Within rev-vdW-DF2, AgZnAlS3 (Cm) (on the lattice of AgZnGaS3) is found to have a computed E_gap of 1.23 eV.